Simulation summary

[a collision-limit estimate on ωB97M(2)//PBE0-D3(BJ)] gas-phase reaction Zr(NMe2)3(OAc) → Zr(NMe2)3 + OAc (remark: not checked against measurements; the functionals disagree widely): log10 of an upper bound on the high-pressure rate constant in s⁻¹ (200 °C) = -41.3, log10 of an upper bound on the high-pressure rate constant in s⁻¹ (300 °C) = -30.6, log10 of an upper bound on the high-pressure rate constant in s⁻¹ (400 °C) = -23.2